Within DFT (PBEsol), a two-dimensional crystal of ordered Zr$_{0.5}$Ti$_{0.5}$Te$_2$ (+1.5% in-plane biaxial strain) is found to have an average nearest-neighbor distance ⟨d$_{NN}$⟩ of 2.790 Å, a geometric thickness (center to center of the outermost atoms) of 3.566 Å, a distance from tellurium to the closest atom in its first coordination shell of 2.775 Å and a distance from tellurium to the furthest atom in its first coordination sphere of 2.867 Å.

Within DFT (PBEsol), a two-dimensional crystal of CuSnO$_2$ (+0.75% in-plane biaxial strain) is found to have an average nearest-neighbor distance ⟨d$_{NN}$⟩ of 2.009 Å, a geometric thickness (center to center of the outermost atoms) of 1.502 Å, a distance from copper to the closest atom in its first coordination shell of 1.932 Å and a distance from copper to the furthest atom in its first coordination sphere of 1.932 Å.

Mo$_3$InTe$_3$ in P6$_3$/m (+3% (0001) biaxial strain, out-of-plane dimension fixed) was studied in DFT (r2SCAN), where its average nearest-neighbor distance ⟨d$_{NN}$⟩ equals 2.880 Å, its distance from molybdenum to the closest atom in its first coordination shell equals 2.638 Å and its distance from molybdenum to the furthest atom in its first coordination sphere equals 2.892 Å.

ordered Zr$_{0.5}$Ti$_{0.5}$Si in P2$_1$/m (+1% (010) biaxial strain, out-of-plane dimension fixed) was studied in DFT (PBE), where its average nearest-neighbor distance ⟨d$_{NN}$⟩ equals 2.565 Å, its distance from silicon to the closest atom in its first coordination shell equals 2.439 Å and its distance from silicon to the furthest atom in its first coordination sphere equals 2.892 Å.

IrRh in Pmmm (-1.5% uniaxial strain along [001], other dimensions held) was studied in DFT (r2SCAN), where its average nearest-neighbor distance ⟨d$_{NN}$⟩ equals 2.655 Å, its distance from rhodium to the closest atom in its first coordination shell equals 2.651 Å and its distance from rhodium to the furthest atom in its first coordination sphere equals 2.707 Å.

Within DFT (PBE), Ti$_2$CdPb in Pmmm (+1.5% (001) biaxial strain, out-of-plane dimension fixed) is found to have an average nearest-neighbor distance ⟨d$_{NN}$⟩ of 2.979 Å, a distance from lead to the closest atom in its first coordination shell of 3.044 Å and a distance from lead to the furthest atom in its first coordination sphere of 3.131 Å.

Within DFT (PBE), a two-dimensional crystal of ZrSnS$_4$ (+0.5% in-plane biaxial strain) is found to have an average nearest-neighbor distance ⟨d$_{NN}$⟩ of 2.578 Å, a geometric thickness (center to center of the outermost atoms) of 2.918 Å, a distance from sulfur to the closest atom in its first coordination shell of 2.572 Å and a distance from sulfur to the furthest atom in its first coordination sphere of 2.655 Å.

Within DFT (r2SCAN), Hf4ZrN5 in I4/mmm (+2% biaxial strain in the (001) plane, other dimensions held) is found to have an average nearest-neighbor distance ⟨d$_{NN}$⟩ of 2.256 Å, a distance from hafnium to the closest atom in its first coordination shell of 2.238 Å and a distance from hafnium to the furthest atom in its first coordination sphere of 2.307 Å.

Within PBE+D3(BJ), MoVS$_3$Se in P3m1 (-3.6% (0001) biaxial strain, out-of-plane dimension fixed) is found to have an average nearest-neighbor distance ⟨d$_{NN}$⟩ of 2.365 Å, a distance from molybdenum to the closest atom in its first coordination shell of 2.368 Å and a distance from molybdenum to the furthest atom in its first coordination sphere of 2.502 Å.

Tl$_3$AsS$_3$ in R3m (shear strain of +4.5% between the [0001] and [11-20] directions) was studied in DFT (PBEsol), where its average nearest-neighbor distance ⟨d$_{NN}$⟩ equals 2.581 Å, its distance from sulfur to the closest atom in its first coordination shell equals 2.269 Å and its distance from sulfur to the furthest atom in its first coordination sphere equals 2.270 Å.

ordered AlP$_{0.25}$As$_{0.75}$ in Cm (fixed Ga$_4$PAs$_3$ cell) was studied in DFT (PBE), where its average nearest-neighbor distance ⟨d$_{NN}$⟩ equals 2.439 Å and its average distance from the Al site to its 4 nearest neighbors equals 2.463 Å.

Within DFT (PBEsol), Zn$_2$SnGeO$_6$ in R3 (+1.6% (0001) biaxial strain, out-of-plane dimension fixed) is found to have an average nearest-neighbor distance ⟨d$_{NN}$⟩ of 1.966 Å, a distance from zinc to the closest atom in its first coordination shell of 2.005 Å and a distance from zinc to the furthest atom in its first coordination sphere of 2.026 Å.

Ru$_2$C$_3$ in P6$_3$/mmc (fixed Ru$_2$B$_3$ cell) was studied in DFT (PBEsol), where its average nearest-neighbor distance ⟨d$_{NN}$⟩ equals 1.917 Å and its C-site bond distance averaged over the first neighbor shell equals 1.893 Å.

As$_4$Ga$_3$AlN$_8$ in P3m1 (fixed In$_4$Ga$_3$AlN$_8$ cell) was studied in DFT (PBEsol), where its average nearest-neighbor distance ⟨d$_{NN}$⟩ equals 1.983 Å and its average distance from the As site to its 4 nearest neighbors equals 2.138 Å.

PrLuAgZn in P4mm (fixed PrScAgZn cell) was studied in DFT (PBEsol), where its average nearest-neighbor distance ⟨d$_{NN}$⟩ equals 2.941 Å and its average distance from the Lu site to its 8 nearest neighbors equals 2.908 Å.

Within DFT (PBEsol), Ga$_6$P$_4$SbAs in Pm (fixed In$_6$P$_4$SbAs cell) is found to have an average nearest-neighbor distance ⟨d$_{NN}$⟩ of 2.551 Å and an average distance from the Ga site to its 4 nearest neighbors of 2.608 Å.

Mg4S3Te in Pm (+2.25% uniaxial strain along [010], other dimensions held) was studied in DFT (r2SCAN), where its average nearest-neighbor distance ⟨d$_{NN}$⟩ equals 2.510 Å, its distance from sulfur to the closest atom in its first coordination shell equals 2.452 Å and its distance from sulfur to the furthest atom in its first coordination sphere equals 2.514 Å.

Within DFT (r2SCAN), ZnGeAs$_2$ in R3m (shear strain of +3.6% between the [1-100] and [0001] directions) is found to have an average nearest-neighbor distance ⟨d$_{NN}$⟩ of 2.420 Å, a distance from zinc to the closest atom in its first coordination shell of 2.384 Å and a distance from zinc to the furthest atom in its first coordination sphere of 2.539 Å.

Ba$_2$PbGeF$_{12}$ in C2/m (uniaxially strained by -4.5% along [010], zero transverse strain) was studied in DFT (PBEsol), where its average nearest-neighbor distance ⟨d$_{NN}$⟩ equals 2.029 Å, its distance from germanium to the closest atom in its first coordination shell equals 1.805 Å and its distance from germanium to the furthest atom in its first coordination sphere equals 1.820 Å.

Li$_6$NbAsO$_8$ in P2 (uniaxially strained by +3% along [010], zero transverse strain) was studied in DFT (PBEsol), where its average nearest-neighbor distance ⟨d$_{NN}$⟩ equals 1.939 Å, its distance from lithium to the closest atom in its first coordination shell equals 1.997 Å and its distance from lithium to the furthest atom in its first coordination sphere equals 2.556 Å.

ordered Al$_{0.75}$Ga$_{0.25}$P in Cm (uniaxially strained by +3.6% along [010], zero transverse strain) was studied in DFT (PBEsol), where its average nearest-neighbor distance ⟨d$_{NN}$⟩ equals 2.382 Å, its distance from aluminum to the closest atom in its first coordination shell equals 2.381 Å and its distance from aluminum to the furthest atom in its first coordination sphere equals 2.404 Å.

A two-dimensional crystal of HfTiS$_2$Se$_2$ (+1.5% in-plane biaxial strain) was studied in DFT (PBE), where its average nearest-neighbor distance ⟨d$_{NN}$⟩ equals 2.520 Å, its geometric thickness (center to center of the outermost atoms) equals 2.978 Å, its distance from hafnium to the closest atom in its first coordination shell equals 2.526 Å and its distance from hafnium to the furthest atom in its first coordination sphere equals 2.695 Å.

Within DFT (PBEsol), a sheet of SnBi2Te4 (on the lattice of GeBi2Te4) is found to have an average nearest-neighbor distance ⟨d$_{NN}$⟩ of 3.060 Å, a geometric thickness (center to center of the outermost atoms) of 11.39 Å and an average distance from the Sn site to its 6 nearest neighbors of 3.108 Å.

Hf$_5$TaC$_4$ in P-3m1 (fixed Hf$_5$VC$_4$ cell) was studied in DFT (PBEsol), where its average nearest-neighbor distance ⟨d$_{NN}$⟩ equals 2.201 Å and its average distance from the Ta site to its 6 nearest neighbors equals 2.248 Å.